Computed values

C (Fd3̄m), substitutional lithium dopant (LiC), ground-state configuration in each charge state by HSE06 (remark: the spin is unsure) => relaxation volume (charge 0) 5.7 Å³, slope of the formation energy with tensile biaxial strain in the (001) plane (charge 0, minimum over orientations) -295 meV/%, slope of the formation energy with tensile biaxial strain in the (001) plane (charge 0, maximum over orientations) -291 meV/%, slope of the formation energy with tensile strain under uniaxial stress along [110] (charge 0, minimum over orientations) -170 meV/%, slope of the formation energy with tensile strain under uniaxial stress along [110] (charge 0, maximum over orientations) -119 meV/%
fcc Ir (Fm-3m), S on Ir's site by PBEsol (remark: this method missed its lab check) => relaxation volume 1.7 Å³, slope of the formation energy with tensile biaxial strain in the (111) plane -62 meV/%, slope of the formation energy with tensile strain under uniaxial stress along [100] (minimum over orientations) -34 meV/%, slope of the formation energy with tensile strain under uniaxial stress along [100] (maximum over orientations) -10 meV/%
wurtzite AlN (P6₃mc), nitrogen–silicon complex (Nᵢ–Si_Al), ground-state configuration in each charge state by HSE06 (remark: the pair may not be bound; not checked against measurements) => relaxation volume (charge +2, Fermi level at the valence band top) 9.2 Å³, relaxation volume (charge +2, Fermi level at the conduction band bottom) 23.2 Å³, slope of the formation energy with tensile biaxial strain in the (001) plane (charge +2, Fermi level at the valence band top) -27 meV/%, slope of the formation energy with tensile strain under uniaxial stress along [100] (charge +2, Fermi level at the valence band top, minimum over orientations) -43 meV/%, slope of the formation energy with tensile strain under uniaxial stress along [100] (charge +2, Fermi level at the valence band top, maximum over orientations) 57 meV/%
ZB GaAs, titanium interstitial (Tiᵢ), ground-state configuration in each charge state by DD-r2SCAN => relaxation volume (charge +2, Fermi level at the valence band top) 16.1 Å³, relaxation volume (charge +2, Fermi level at the conduction band bottom) 52.6 Å³, slope of the formation energy with tensile biaxial strain in the (001) plane (charge +2, Fermi level at the valence band top) -86 meV/%, slope of the formation energy with tensile strain under uniaxial stress along [110] (charge +2, Fermi level at the valence band top, minimum over orientations) -45 meV/%, slope of the formation energy with tensile strain under uniaxial stress along [110] (charge +2, Fermi level at the valence band top, maximum over orientations) -40 meV/%
zircon-type ZrSiO₄, hydrogen–hydrogen complex (Hᵢ–Hᵢ), ground-state configuration in each charge state by HSE06 (remark: not checked against measurements) => relaxation volume (charge 0) 3.6 Å³, slope of the formation energy with tensile biaxial strain in the (001) plane (charge 0) -109 meV/%, slope of the formation energy with tensile strain under uniaxial stress along [100] (charge 0) -52 meV/%
alpha-quartz SiO₂, copper interstitial (Cuᵢ), ground-state configuration in each charge state by r2SCAN (remark: not checked against measurements) => relaxation volume (charge +1, Fermi level at the valence band top) 8.3 Å³, relaxation volume (charge +1, Fermi level at the conduction band bottom) 23.2 Å³, slope of the formation energy with tensile biaxial strain in the (001) plane (charge +1, Fermi level at the valence band top) -41 meV/%, slope of the formation energy with tensile strain under uniaxial stress along [100] (charge +1, Fermi level at the valence band top, minimum over orientations) -25 meV/%, slope of the formation energy with tensile strain under uniaxial stress along [100] (charge +1, Fermi level at the valence band top, maximum over orientations) -2 meV/%
NbAl₃ (I4/mmm), diffusion of interstitial hydrogen, H adjacent to 2 Al and 1 Nb at the highest saddle for diffusion parallel to the (001) plane by r2SCAN (remark: rough, from a coarse k-mesh) => relaxation volume 3.1 Å³
alpha-Al2O3 (R-3c), Rh on Al's site, in its lowest form at each charge by r2SCAN (remark: not checked against measurements) => relaxation volume (charge 0) 5.7 Å³, slope of the formation energy with tensile biaxial strain in the (001) plane (charge 0) -148 meV/%, slope of the formation energy with tensile strain under uniaxial stress along [100] (charge 0) -52 meV/%